Calculated properties

We ran scalar-relativistic ωB97M-V on an isolated neutral H–Re atom pair (lowest state found, E(AB) − E(A) − E(B)) (remark: not checked against measurements; lacks spin-orbit coupling, which matters here) and found that its interaction energy ΔE_int at 1 Å is 7.525 eV, its interaction energy ΔE_int at 1.1 Å is 3.443 eV, its interaction energy ΔE_int at 1.2 Å is 0.890 eV, its interaction energy ΔE_int at 1.3 Å is -0.665 eV and its interaction energy ΔE_int at 1.4 Å is -1.556 eV. When an isolated neutral W–Tl atom pair (lowest state found, E(AB) − E(A) − E(B)) is calculated with scalar-relativistic PBE0 (remark: not checked against measurements), the interaction energy ΔE_int at 1 Å is 338.8 eV and the interaction energy ΔE_int at 1.1 Å is 215.9 eV. We ran scalar-relativistic CCSD(T) on an isolated neutral Si–Sr atom pair (lowest state found, E(AB) − E(A) − E(B)) (remark: not checked against measurements) and found that its interaction energy ΔE_int at 0.25 Å is 6159.4 eV, its interaction energy ΔE_int at 0.3 Å is 4009.3 eV, its interaction energy ΔE_int at 0.35 Å is 2750.4 eV, its interaction energy ΔE_int at 0.4 Å is 1976.9 eV, its interaction energy ΔE_int at 0.45 Å is 1467.0 eV and its interaction energy ΔE_int at 0.5 Å is 1093.4 eV. When an isolated pair of neutral Tc and Os atoms (lowest electronic state found, relative to the separate atoms) is calculated with scalar-relativistic MP2 (remark: not checked against measurements; lacks spin-orbit coupling, which matters here; less sure, as one determinant describes the pair poorly), the interaction energy ΔE_int at 1.8 Å is -2.053 eV. We ran scalar-relativistic MP2 on an isolated neutral V–Cu atom pair (lowest state found, E(AB) − E(A) − E(B)) (remark: not checked against measurements) and found that its interaction energy ΔE_int at 1.5 Å is 6.585 eV, its interaction energy ΔE_int at 1.6 Å is 3.693 eV, its interaction energy ΔE_int at 1.8 Å is 0.582 eV and its interaction energy ΔE_int at 2 Å is -0.864 eV. We ran scalar-relativistic CCSD(T) on an isolated neutral Co–Cu atom pair (lowest state found, E(AB) − E(A) − E(B)) (remark: not checked against measurements) and found that its interaction energy ΔE_int at 1.6 Å is 3.578 eV, its interaction energy ΔE_int at 1.8 Å is 0.342 eV and its interaction energy ΔE_int at 2 Å is -0.894 eV. When an isolated neutral Fe–Ga atom pair (lowest state found, E(AB) − E(A) − E(B)) is calculated with scalar-relativistic Hartree-Fock (remark: not checked against measurements), the interaction energy ΔE_int at 1.2 Å is 42.18 eV, the interaction energy ΔE_int at 1.3 Å is 27.92 eV, the interaction energy ΔE_int at 1.4 Å is 18.77 eV, the interaction energy ΔE_int at 1.5 Å is 12.92 eV, the interaction energy ΔE_int at 1.6 Å is 8.864 eV and the interaction energy ΔE_int at 1.8 Å is 4.353 eV. We ran scalar-relativistic r2SCAN on an isolated neutral Cl–La atom pair (lowest state found, E(AB) − E(A) − E(B)) (remark: not checked against measurements; r2SCAN's free La atom has a configuration that isn't the lowest in CCSD(T)) and found that its interaction energy ΔE_int at 1 Å is 167.3 eV, its interaction energy ΔE_int at 1.1 Å is 113.6 eV, its interaction energy ΔE_int at 1.2 Å is 75.75 eV, its interaction energy ΔE_int at 1.3 Å is 50.16 eV, its interaction energy ΔE_int at 1.4 Å is 32.98 eV and its interaction energy ΔE_int at 1.5 Å is 20.91 eV. When an isolated pair of neutral Ne and Rh atoms (lowest electronic state found, relative to the separate atoms) is calculated with scalar-relativistic CCSD(T) (remark: not checked against measurements), the interaction energy ΔE_int at 2.6 Å is 0.141 eV and the interaction energy ΔE_int at 2.8 Å is 0.076 eV. We ran scalar-relativistic LDA on an isolated neutral H–N atom pair (lowest state found, E(AB) − E(A) − E(B)) (remark: not checked against measurements) and found that its interaction energy ΔE_int at 0.05 Å is 1541.0 eV, its interaction energy ΔE_int at 0.07 Å is 1000.8 eV, its interaction energy ΔE_int at 0.1 Å is 616.5 eV, its interaction energy ΔE_int at 0.125 Å is 447.6 eV, its interaction energy ΔE_int at 0.15 Å is 340.0 eV and its interaction energy ΔE_int at 0.2 Å is 212.2 eV. When an isolated neutral Co–W atom pair (lowest state found, E(AB) − E(A) − E(B)) is calculated with scalar-relativistic MP2 (remark: not checked against measurements; lacks spin-orbit coupling, which matters here; less sure, as one determinant describes the pair poorly), the interaction energy ΔE_int at 2 Å is -0.468 eV. When an isolated pair of neutral Ni and Hf atoms (lowest electronic state found, relative to the separate atoms) is calculated with scalar-relativistic Hartree-Fock (remark: not checked against measurements; lacks spin-orbit coupling, which matters here), the interaction energy ΔE_int at 1 Å is 133.7 eV, the interaction energy ΔE_int at 1.1 Å is 81.58 eV, the interaction energy ΔE_int at 1.2 Å is 50.55 eV, the interaction energy ΔE_int at 1.3 Å is 32.04 eV, the interaction energy ΔE_int at 1.4 Å is 21.12 eV and the interaction energy ΔE_int at 1.5 Å is 14.51 eV. We ran scalar-relativistic Hartree-Fock on an isolated pair of neutral Al and Pb atoms (lowest electronic state found, relative to the separate atoms) (remark: not checked against measurements; lacks spin-orbit coupling, which matters here) and found that its interaction energy ΔE_int at 1.6 Å is 13.26 eV, its interaction energy ΔE_int at 1.8 Å is 6.195 eV, its interaction energy ΔE_int at 2 Å is 2.383 eV, its interaction energy ΔE_int at 2.2 Å is 0.244 eV and its interaction energy ΔE_int at 2.4 Å is -0.771 eV. When an isolated neutral Ni–Ru atom pair (lowest state found, E(AB) − E(A) − E(B)) is calculated with scalar-relativistic Hartree-Fock (remark: not checked against measurements), the interaction energy ΔE_int at 0.3 Å is 7892.8 eV, the interaction energy ΔE_int at 0.35 Å is 5304.8 eV, the interaction energy ΔE_int at 0.4 Å is 3675.4 eV, the interaction energy ΔE_int at 0.45 Å is 2622.8 eV, the interaction energy ΔE_int at 0.5 Å is 1927.4 eV and the interaction energy ΔE_int at 0.6 Å is 1025.0 eV. We ran scalar-relativistic PBE0 on an isolated neutral Ne–As atom pair (lowest state found, E(AB) − E(A) − E(B)) (remark: not checked against measurements) and found that its interaction energy ΔE_int at 0.15 Å is 10967.7 eV, its interaction energy ΔE_int at 0.2 Å is 6328.1 eV, its interaction energy ΔE_int at 0.25 Å is 4049.9 eV, its interaction energy ΔE_int at 0.3 Å is 2661.2 eV, its interaction energy ΔE_int at 0.35 Å is 1804.4 eV and its interaction energy ΔE_int at 0.4 Å is 1262.3 eV. We ran scalar-relativistic CCSD(T) on an isolated neutral Be–B atom pair (lowest state found, E(AB) − E(A) − E(B)) (remark: not checked against measurements) and found that its interaction energy ΔE_int at 0.6 Å is 47.85 eV, its interaction energy ΔE_int at 0.7 Å is 32.64 eV, its interaction energy ΔE_int at 0.8 Å is 23.05 eV, its interaction energy ΔE_int at 0.9 Å is 16.19 eV, its interaction energy ΔE_int at 1 Å is 11.09 eV and its interaction energy ΔE_int at 1.1 Å is 7.352 eV. We ran scalar-relativistic ωB97M-V on an isolated pair of neutral Ti and Cr atoms (lowest electronic state found, relative to the separate atoms) (remark: not checked against measurements) and found that its interaction energy ΔE_int at 1.1 Å is 30.82 eV, its interaction energy ΔE_int at 1.2 Å is 17.17 eV, its interaction energy ΔE_int at 1.3 Å is 9.225 eV, its interaction energy ΔE_int at 1.4 Å is 4.593 eV, its interaction energy ΔE_int at 1.5 Å is 2.339 eV and its interaction energy ΔE_int at 1.6 Å is 1.098 eV. We ran scalar-relativistic MP2 on an isolated neutral H–Lu atom pair (lowest state found, E(AB) − E(A) − E(B)) (remark: not checked against measurements) and found that its interaction energy ΔE_int at 0.07 Å is 7825.5 eV, its interaction energy ΔE_int at 0.1 Å is 4467.0 eV, its interaction energy ΔE_int at 0.125 Å is 3068.9 eV, its interaction energy ΔE_int at 0.15 Å is 2211.2 eV, its interaction energy ΔE_int at 0.2 Å is 1240.1 eV and its interaction energy ΔE_int at 0.25 Å is 749.4 eV. When an isolated pair of neutral Nb and Cs atoms (lowest electronic state found, relative to the separate atoms) is calculated with scalar-relativistic Hartree-Fock (remark: not checked against measurements), the interaction energy ΔE_int at 0.35 Å is 8607.3 eV, the interaction energy ΔE_int at 0.4 Å is 5927.7 eV, the interaction energy ΔE_int at 0.45 Å is 4271.3 eV, the interaction energy ΔE_int at 0.5 Å is 3182.3 eV, the interaction energy ΔE_int at 0.6 Å is 1837.5 eV and the interaction energy ΔE_int at 0.7 Å is 1075.2 eV. We ran scalar-relativistic MP2 on an isolated neutral Cl–Co atom pair (lowest state found, E(AB) − E(A) − E(B)) (remark: not checked against measurements) and found that its interaction energy ΔE_int at 0.2 Å is 8743.4 eV, its interaction energy ΔE_int at 0.25 Å is 5469.7 eV, its interaction energy ΔE_int at 0.3 Å is 3572.3 eV, its interaction energy ΔE_int at 0.35 Å is 2400.3 eV, its interaction energy ΔE_int at 0.4 Å is 1661.5 eV and its interaction energy ΔE_int at 0.45 Å is 1190.3 eV. We ran scalar-relativistic r2SCAN on an isolated neutral Br–In atom pair (lowest state found, E(AB) − E(A) − E(B)) (remark: not checked against measurements) and found that its interaction energy ΔE_int at 1.3 Å is 53.06 eV, its interaction energy ΔE_int at 1.4 Å is 34.52 eV, its interaction energy ΔE_int at 1.5 Å is 21.96 eV, its interaction energy ΔE_int at 1.6 Å is 13.33 eV, its interaction energy ΔE_int at 1.8 Å is 3.311 eV and its interaction energy ΔE_int at 2 Å is -1.348 eV. We ran scalar-relativistic ωB97M-V on an isolated pair of neutral B and Cl atoms (lowest electronic state found, relative to the separate atoms) (remark: not checked against measurements) and found that its interaction energy ΔE_int at 1.3 Å is -1.163 eV and its interaction energy ΔE_int at 1.4 Å is -3.452 eV. When an isolated pair of neutral V and Se atoms (lowest electronic state found, relative to the separate atoms) is calculated with scalar-relativistic ωB97M-V (remark: not checked against measurements), the interaction energy ΔE_int at 2 Å is -3.054 eV. When an isolated neutral O–Na atom pair (lowest state found, E(AB) − E(A) − E(B)) is calculated with scalar-relativistic MP2 (remark: not checked against measurements), the interaction energy ΔE_int at 0.07 Å is 11404.7 eV, the interaction energy ΔE_int at 0.1 Å is 6769.0 eV, the interaction energy ΔE_int at 0.125 Å is 4747.0 eV, the interaction energy ΔE_int at 0.15 Å is 3497.7 eV, the interaction energy ΔE_int at 0.2 Å is 2115.7 eV and the interaction energy ΔE_int at 0.25 Å is 1389.3 eV.